First-principles data

At the RPBE level, a freestanding sheet of Sn$_2$ZrPtS$_8$ (remark: doubtful: it includes the strain energy of another functional's geometry) shows a mixing energy relative to isostructural SnPtS$_4$ and SnZrS$_4$ sheets of 30.34 meV atom⁻¹.